DFT results

Calculations on HfCp2Cl2 adsorbed on Si-terminated HfSi(210) (axes b < c < a) with optB88-vdW//rev-vdW-DF2 (remark: the same calculation in rev-vdW-DF2 missed its lab check on binding energies) yield a harmonic free energy of adsorption at 10 Pa and 200 °C of -0.64 eV, a harmonic free energy of adsorption at 10 Pa and 300 °C of -0.36 eV and a harmonic free energy of adsorption at 10 Pa and 400 °C of -0.08 eV.
With r²SCAN with HSE06 band edges, we obtain for a Pd interstitial defect in alpha-Ga₂O₃ (space group R-3c) (remark: a lower state may be missing; less sure for a partly filled d or f shell; a charge may not be stable; the host's gap may be too narrow) a (2+/+) charge transition level above the VBM of 3.38 eV, a (2+/+) charge transition level below the CBM of 1.26 eV, a (+/0) charge transition level above the VBM of 3.52 eV and a (+/0) charge transition level below the CBM of 1.11 eV.
With HSE06 ΔSCF on r²SCAN geometries, we obtain for a vacancy of Te next to interstitial H in zinc-blende CdTe (space group F-43m) (charge -1, atom: Te with 4 Cd at 2.82 to 3.25 Å, 4.3 Å from the defect) (remark: such values missed their lab check, which had only other elements) a Te 3d core-level shift (CLS) referenced to the ideal bulk crystal of -0.35 eV.
With rev-vdW-DF2//r²SCAN+rVV10, we obtain for the reaction O-Ga(NMe2)2* + H2O → O-Ga(NMe2)(OH)* + HNMe2 (co-reactant's ligand exchange; following O-H* + Ga(NMe2)3 → O-Ga(NMe2)2* + HNMe2; the grafted Ga is bonded to one O and one OH of the surface) on hydroxylated wurtzite ZnO(0001) surface with a bridging OH density of 5.6 nm⁻² (1.08 nm² simulation cell) (remark: not checked against measurements; the polar slab has an unscreened field) an adsorption energy before reaction, E(adsorbed) − E(separated) of -1.20 eV, an E_rxn (separated products vs. separated reactants) of -0.38 eV, a ΔE_rxn from the separated reactants to the adsorbed products, prior to desorption of -0.54 eV and a product desorption energy of 0.16 eV.
With r²SCAN with HSE06 band edges, we obtain for a Bi-for-Ta substitution in ferroelectric LiTaO₃ (remark: such peaks were too low in GaN) a luminescence band maximum for radiative capture of a hole by the defect with charge -2 of 1.92 eV.
Calculations on the second transition state in the aqueous cleavage of the Si-O bond of Si(CH2Cl)(CH3)2-OSiH3 (a cluster model of a silylated oxide or low-k film) by HF (3 further explicit waters, etchant at 1 mol/L, associative path; at this point: Si-O breaks and 2 H transfers) with B3LYP-D4/C-PCM yield a Si–O_LG distance (LG: leaving group) of 1.838 Å and an imaginary frequency (absolute value) of 584 1/cm.
Calculations on interstitial H in amorphous In-Ga-O with an In/Ga atomic ratio of 2/1 (q = -1, H attached to an O that binds In at 2.22 Å, 2.24 Å and 2.41 Å, with the second-nearest O 1.67 Å from H) with r²SCAN (remark: a learned potential made the glass; this method's wavenumbers just missed their lab check) yield a harmonic vibrational frequency of the O-H stretch of 3190 1/cm, an O-H bond length of 0.989 Å and a Bader charge of the hydrogen atom of 0.59 e.
With HSE, we obtain for a B-for-O substitution in α-Al₂O₃ a B–O nearest-neighbour bond length for charge +5 of 1.27 Å.
Calculations on an O atom (of a hydroxyl; neighbours Zn at 2.01 Å (which has 4 O), Zn at 2.05 Å (4 O), Zn at 2.16 Å (4 O); H at 1.002 Å; 1.0 Å from the defect) at interstitial H (charge +1; as a hydroxyl; nearest metals Zn at 2.3 Å, Zn at 2.3 Å, Zn at 2.4 Å, Zn at 2.6 Å and Zn at 2.9 Å) in amorphous Ga-Zn-O with Ga:Zn = 1:5 (broadened by 1 eV, energy scale aligned to the experimental peak of ZnO) with LAK with a full core hole on r²SCAN geometries (remark: such values missed their lab check; a learned potential made the glass) yield an oxygen K-edge photoabsorption onset (defined by σ reaching 0.25 Mb) of 533.75 eV, an O K-edge XAS centroid (528–548 eV) of 539.24 eV, a photon energy of the 1st of 3 absorption maxima at the oxygen K edge of 535.7 eV, an energy of the 2nd of 3 peaks in the O K-edge XANES of 538.9 eV and an energy position of peak 3 of 3 in the O K-edge absorption spectrum of 545.5 eV.
Calculations on Ag on Ge's site in α-GeSe (space group Pnma) with r²SCAN+rVV10 with HSE06 band edges (remark: a further charge may be stable; this method missed its lab check) yield a most positive thermodynamically stable charge state of 0.00 e and a lowest value of q among the stable charge states of -1 e.
Calculations on a vacant P site next to a Zn-for-Ga substitution in cubic GaP (most stable geometry for each charge state) with HSE (remark: not checked against measurements) yield a lowest eigenvalue of the elastic dipole tensor in charge state 0 (positive for lattice expansion) of -9.8 eV, a P_2 (q = 0), elastic dipole tensor eigenvalue with P_1 ≤ P_2 ≤ P_3 (positive for expansion) of -2.1 eV and a largest eigenvalue of the defect force-dipole tensor at charge 0 (positive when the defect expands the lattice) of -1.3 eV.
With DD-PBE0 on HSE06 geometries, we obtain for a S-for-O substitution next to a Mg-for-Si substitution in α-quartz SiO₂ (space group P3₂21) (charge +1, spin 1/2, about C1 symmetry, nucleus: O with 1 Si at 1.59 Å and 1 Mg at 1.86 Å, 2.53 Å from the atom with the most spin) (remark: this charge is never the stable one) a ¹⁷O A_iso of -50.5 MHz, an anisotropic ¹⁷O hyperfine coupling constant b (A∥ = a + 2b) of -17.3 MHz, a ¹⁷O quadrupolar coupling constant C_Q of 2.41 MHz and an atomic spin population (Voronoi partitioning) of 0.102 electrons.
With r²SCAN on HSE06 geometries, we obtain for substitutional S next to substitutional Ga in alpha-Ge (at the measured lattice, charge 0, spin 1/2, about C3v symmetry, nucleus: Ge with 4 Ge at 2.45 to 2.46 Å, 3.94 Å from the atom with the most spin, mean of 6 alike) (remark: the cell is far too small for this state; sensitive to the k-mesh; rough, as it's sensitive to the k-mesh; the isotropic part lacks core polarization) an isotropic ⁷³Ge hyperfine constant of -19.8 MHz and an anisotropic ⁷³Ge hyperfine coupling constant b (A∥ = a + 2b) of -0.54 MHz.
Calculations on SiH₃CH₃(ads) → SiH₂CH₃(ads) + H(ads) on Si-terminated Mo₃Si(110), PF₃-precovered at 3.7 nm⁻² (periodic surface cell of 1.35 square nanometres) with RPBE//rev-vdW-DF2 (remark: the layer rearranges into a higher form than its reference, and a lower one may exist; the saddle has no imaginary mode on a rigid slab) yield a transition-state energy relative to the separately adsorbed products of 0.12 eV.
Calculations on a vanadium-for-Si substitution in 3C-SiC (space group F-43m) (3C polytype, charge 0, spin 1/2, about D2d symmetry, nucleus: Si with 4 C at 1.88 to 1.89 Å, 3.09 Å from the atom with the most spin, mean of 4 alike) with HSE yield an atomic spin population (Voronoi partitioning) of 0.000 electrons, a p-orbital spin population in the atom's PAW sphere of -0.001 electrons and a d-orbital spin population in the atom's PAW sphere of -0.001 electrons.
Calculations on monoclinic (P21/c) HfO2 with Al on 3.12% of the cation sites, Y on 3.12% of the cation sites and compensating vacancies on 1.56% of the O sites (stress-free, one quasi-random Hf30AlYO63 cell) with r²SCAN+rVV10 (remark: not checked against measurements) yield a pseudocubic short-axis length of 5.103 Å, an intermediate-length cell edge in the pseudocubic setting of 5.176 Å and a longest cell edge in the pseudocubic setting of 5.252 Å.
With HSE, we obtain for a Mn-for-Ga substitution next to a Cd-for-Ga substitution in hexagonal GaN (charge 0, spin 3/2, about Cs symmetry, nucleus: Mn with 4 N at 1.79 to 1.94 Å, part of the defect and with the most spin) (remark: transition-metal guests' couplings missed their lab check; the orbital term is left out, and may be large) an isotropic ⁵⁵Mn HFC a_iso of -88.6 MHz and a ⁵⁵Mn dipolar HFC constant (A∥ − A_iso)/2 of -42.4 MHz.
With PW6B95-D3(BJ)//ωB97X-D3(BJ), we obtain for the gas-phase ligand transfer SiH₂Cl₂ + Si(CH₃)₃N(CH₃)₂ → SiHCl₂N(CH₃)₂ + SiH(CH₃)₃ (remark: not checked against measurements) a Δ_rH(298 K) of -22.3 kJ/mol.
Calculations on a H interstitial defect next to a B-for-In substitution in zinc-blende InP (charge +1, C3v symmetry, local vibrational mode: the 3rd highest of 10, a bend or wag of H across its bond to P, 2-fold degenerate) with RPBE at r²SCAN's lattice yield a harmonic wavenumber for a supercell of 64 lattice sites with single-k-point sampling of 565 1/cm.
With r²SCAN on r²SCAN+rVV10 geometries, we obtain for a C atom (in C2H5; bonded to 3 H and C) of the adsorbed product of the step ZnEt2 → ZnEt* + Et* on adsorbate-free Cu (100) facet (at a coverage of 0.99/nm²) (remark: the product may have lower forms) a net Bader charge of the carbon atom in the ground state of 0.01 e, a C Bader charge (core-hole state, incl. hole charge) of -1.11 e and an adsorbate Bader electron gain in the core-hole state (overstates charge transfer) of 0.51.
With PBE0-D3(BJ) on r²SCAN+rVV10 geometries, we obtain for the reaction Si-OH + HBr → Si-Br + H2O of one molecule with one Si-OH bond in amorphous SiO2 with one OH group to six Si (modelled as Si36O75H6) (at one 1.61 Å bond picked for a low transition state, with the attacked Si bonded to 4 O, and the leaving O to 1 H and 1 Si at an angle of 125° to the bond) (remark: the glass is a bond-switching model) a calculated E_g(Γ) before the molecule arrives of 8.26 eV, a calculated Γ-point electronic gap of the cell in the initial state (molecule in place, not yet reacted) of 6.77 eV and a calculated band gap E_g of the simulation cell (Γ point, product) of 7.40 eV.
With r²SCAN, we obtain for W on the Co site at the Σ3 (112)[1-10] symmetric tilt GB in CaF₂-type CoSi₂ (2.89 solute atoms/nm²) (remark: the solute changed the boundary's structure) a d_min(W-Si) of 2.47 Å, a Bader-analysis charge state of the tungsten solute (negative = electrons gained) of 0.09 e and an extra boundary-normal displacement of the grains compared with the clean boundary (positive = expansion) of 0.22 Å.
With harmonic transition-state theory on RPBE//rev-vdW-DF2, we obtain for the reaction SiH3N(CH3)2* → N(CH3)2* + SiH3* on Si-terminated MnP-type RhSi(011) (axes b < a < c) precovered with 12.6 Si per nm² (1.58 nm² cell) (remark: the surface itself rearranges; the search may have missed a lower arrangement of the layer; DFT didn't follow the whole path; the reactant is unbound in this method, so this means little) a log10(k_1/s⁻¹), forward step, T = 200 °C of 8.1, a log10(k_1/s⁻¹), forward step, T = 300 °C of 8.8 and a log10(k_1/s⁻¹), forward step, T = 400 °C of 9.4.
Calculations on a W-for-Ga substitution in ZB GaAs (charge 0, spin 1/2, about D2d symmetry, nucleus: Ga with 4 As at 2.45 to 2.47 Å, 4.02 Å from the atom with the most spin, mean of 4 alike) with r²SCAN on HSE06 geometries (remark: the ground state is unsure) yield an atomic spin population (Voronoi partitioning) of 0.025 electrons.